Within r2SCAN+rVV10, the (001) facet of ZrSnSe₄ (zirconium tin selenide) (Imm2) is found to have a surface energy σ of 0.17 J/m^2.